Computed values

Compound & Space group & Case & Functional & Remark & Result & measured \\
\hline
Ag$_{2}$Be$_{9}$S$_{10}$ & P-4m2, no. 115 & - & DFT-r2SCAN & - & density 3.28 g cm⁻³; E$_{hull}$ (compound itself excluded from the hull) 55 meV per atom; cohesive energy 4.32 eV atom⁻¹ & - \\
NaGaTe2 & I4/mcm & - & r2SCAN+rVV10 & - & bulk modulus B$_{0}$ 27 GPa & - \\
Al$_{2}$WCl$_{2}$ & I4/mmm, no. 139 & - & DFT-r2SCAN & the magnetic order is undecided & net magnetic moment μ 0.0 μB/atom & - \\
DyCuAl$_{3}$ & I4mm, no. 107 & - & DFT-r2SCAN & - & ρ$_{ph}$(300 K) along the best-conducting direction (r2SCAN) 10.31 μΩ-cm; ratio of the largest to the smallest principal resistivity calculated with r2SCAN 1.90; phonon contribution to the resistivity at 77 K (Ziman formula, r2SCAN meta-GGA) 1.87 μΩ-cm; r2SCAN phonon-limited TCR at 300 K 0.374 % per K; electron transport lifetime τ$_{tr}$ at 300 K (Drude model, r2SCAN) 18.0 fs; Drude plasma frequency calculated with r2SCAN 4.71 eV & - \\
MgIn$_{5}$Ga & Pbcm, no. 57 & - & DFT-r2SCAN & - & shear modulus μ 5 GPa; Young modulus 16 GPa & - \\
CuBTe2 & I-42d & carriers: holes & full matrix elements in PBEsol, on HSE06's bands & - & hole mobility calculated with full matrix elements 4700 cm² V⁻¹ s⁻¹ & - \\
K2AgAu & Pmma & - & r2SCAN+rVV10 & - & bulk modulus B$_{0}$ 17 GPa & - \\
Sc$_{5}$Pt$_{2}$Au$_{3}$Sn$_{3}$Sb$_{2}$ & Imm2, no. 44 & - & DFT-HSE06 & - & net magnetic moment μ 0.0 μB/atom & - \\
Ga2Al4O9 & P-3c1 & - & DFT-r2SCAN & - & net magnetic moment μ 0.0 μB/atom & - \\
orthorhombic BiSbSe$_{3}$ & Pnma, no. 62 & - & r2SCAN+rVV10 & - & shear modulus μ 15 GPa; Young modulus 39 GPa & - \\
Cs$_{4}$ZnP$_{2}$ & R-3m, no. 166 & temperature: 300 & DFT-r2SCAN & - & c-axis phonon thermal conductivity κ$_{ph}$ at T = 300 K (Boltzmann transport equation, r²SCAN meta-GGA) 0.53 W m-1 K-1 & - \\
Al2Ti3Si2O13 & P312 & - & a fit to the RPA's screening (on r2SCAN's bands) & - & screening wavenumber 1.39 Å⁻¹ & - \\
K$_{4}$CuIn$_{5}$Se$_{10}$ & I-4, no. 82 & - & r2SCAN+rVV10 & - & bulk modulus B$_{0}$ 28 GPa & - \\
LiCr(TeO$_{3}$)$_{2}$ & P3, no. 143 & - & r2SCAN+U & - & maximum longitudinal piezoelectric stress coefficient 1.48 C m⁻²; d$_{33}$,max 23.2 pC/N; largest shear component of the piezoelectric tensor d$_{ij}$ 48.3 pC/N; piezoelectric d coefficient for hydrostatic loading 19.7 pC/N; minimum principal converse piezoelectric coefficient d with the field along the polar axis 4.8 pC/N; largest transverse piezoelectric stress coefficient e$_{31}$,f of a film clamped in plane 0.91 C m⁻² & - \\
LaCuO$_{2}$ & P6$_{3}$/mmc, no. 194 & temperature: 300 & DFT-r2SCAN & - & c-axis phonon thermal conductivity κ$_{ph}$ at T = 300 K (Boltzmann transport equation, r²SCAN meta-GGA) 15.44 W m-1 K-1; phonon thermal conductivity divided by linear expansion coefficient at 300 K from r2SCAN 3.94 MW/m & - \\
Na$_{6}$LaSb$_{3}$ & R-3m, no. 166 & temperature: 900, bands: hse06, carriers: electrons, doping: 19 & strained cells' levels (r2SCAN, without spin-orbit coupling) & - & conduction-band deformation potential 1.2 eV & - \\
NaLuF4 & C2/m & - & DFT-r2SCAN & - & density 5.92 g cm⁻³; cohesive energy 5.41 eV atom⁻¹ & - \\
ZnGaON & R3m, no. 160 & - & DFT-r2SCAN & - & formation enthalpy -1.1 eV atom⁻¹ & - \\
Mg6NiC3 & Ia-3 & - & DFT-r2SCAN & - & net magnetic moment μ 0.2 μB/atom & - \\
Gd$_{2}$Ti$_{2}$O$_{7}$ & Fd-3m, no. 227 & temperature: 300 & Boltzmann equation in r2SCAN+U & - & mean relative phonon linewidth at 300 K (r2SCAN+U) 11.4 % & - \\
Ca$_{2}$(O$_{2}$)F$_{2}$ & P6$_{3}$/mmc, no. 194 & - & BSE on r2SCAN & - & linear dichroism at the O 1s absorption edge 16.54 Mb; BSE depth of the lowest-energy O K-edge XAS peak below the CBM 5.6 eV & - \\
CsLaCd$_{2}$Te$_{2}$S$_{2}$ & R-3m, no. 166 & bands: hse06, direction: fastest, kelvin: 300, field: 100, length: 50 & ensemble Monte Carlo (on r2SCAN's valleys corrected by HSE06) & - & transient electron drift velocity averaged over the initial 50 nm at 100 kV/cm 1.86 10⁷ cm/s; electron drift mobility in the field direction from Monte Carlo simulation 300 cm² V⁻¹ s⁻¹ & - \\
NiIrSi & F-43m & - & DFT-r2SCAN & - & bulk modulus B$_{0}$ 233 GPa & - \\
rh-In$_{2}$O$_{3}$ (01-12) & - & - & DFT-r2SCAN & - & IP 6.2 eV & In2O3 (Ia-3): ionisation energy = 8.15 eV \\
Sc3Zr2N4 & R-3m & - & DFT-r2SCAN & - & 300 K resistivity of 8-nm-wide square nanowires from r2SCAN, corrected for spin-orbit interaction where applicable 36.6 μΩ-cm; τ$_{Drude}$ (300 K, r2SCAN, SOC-corrected where applicable) 11.7 fs; phonon-limited electrical resistivity at 77 K from the Ziman formula 2.15 μΩ-cm; bare plasma frequency from the r2SCAN functional, after any correction for spin-orbit effects 3.53 eV; phonon-limited TCR at 300 K (r2SCAN, including any SOC correction) 0.451 % per K; maximum-to-minimum directional resistivity ratio from r2SCAN with any spin-orbit coupling correction 6.26 & - \\
GeSe & Pbam & carriers: electrons & HSE06 with spin-orbit coupling where it matters, at 300 K & - & m*$_{DOS}$,e (HSE06) 0.62 mₑ & - \\
ordered Ge$_{2.5}$Si$_{3.5}$As & P3m1, no. 156 & - & DFT-HSE06 & - & theoretical E$_{g}$^dir 1.15 eV & - \\
Cs$_{4}$Mg$_{3}$Cl$_{10}$ & Cmce, no. 64 & - & DFT-r2SCAN & - & density 3.10 g cm⁻³; E$_{hull}$ (compound itself excluded from the hull) 2 meV per atom; cohesive energy 3.50 eV atom⁻¹ & - \\
HfTiS6 & Pm & temperature: 300, mass of: Ti, mass: 178.5 & Boltzmann equation in r2SCAN+rVV10, with Ti's mass set to 178.5 & - & relative coherence contribution to the lattice thermal conductivity at 300 K (BTE, r2SCAN, one element's mass changed) 2.41 %; relative weight of four-phonon processes in the scattering of heat-conducting phonons at 300 K after changing the mass of one atomic species (r2SCAN Boltzmann transport) 11.4 %; Λ$_{50}$ at 300 K (phonon BTE, r2SCAN, mass of one element changed) 38.2 nm; BTE-calculated LTC along the a axis at 300 K using r2SCAN with one element assigned a different mass 5.95 W m-1 K-1; phonon thermal conductivity along the b axis at T = 300 K from r²SCAN Boltzmann transport calculations with the mass of one atomic species modified 11.38 W m-1 K-1; κ$_{ph}$ ∥ c (300 K, phonon BTE, DFT-r2SCAN, modified mass for one element) 1.06 W m-1 K-1 & - \\
K$_{2}$BiTaO$_{6}$ & Fm-3m, no. 225 & - & G0W0 from r2SCAN (with r2SCAN's spin-orbit coupling added) & - & minimum vertical band gap from one-shot GW with spin-orbit coupling 2.76 eV; theoretical G₀W₀+SOC gap difference E$_{g}$(direct) − E$_{g}$(fundamental) 0.04 eV & - \\
Cu7Ni2Te12 & P-31m & - & r2SCAN+rVV10 & - & bulk modulus B$_{0}$ 69 GPa & - \\
BeTe & F-43m, no. 216 & temperature: 900, bands: hse06, carriers: electrons, doping: 19 & AMSET without the carriers' screening of phonons (r2SCAN's bands fitted to HSE06's, with spin-orbit coupling) & - & μ$_{e}$ (AMSET, 900 K) 60 cm² V⁻¹ s⁻¹; AMSET electron mobility along the second-best axis at 900 K 60 cm² V⁻¹ s⁻¹; Fröhlich scattering fraction for electrons in the impurity-free crystal at 900 K 76 %; intrinsic electron–polar-phonon scattering rate at 900 K 56.0 per ps; μ$_{e}$ (n = 10¹⁹ cm⁻³, 900 K, AMSET) 42 cm² V⁻¹ s⁻¹; electrical conductivity σ calculated with AMSET for 10¹⁹ cm⁻³ electron doping at 900 K 67 S/cm & - \\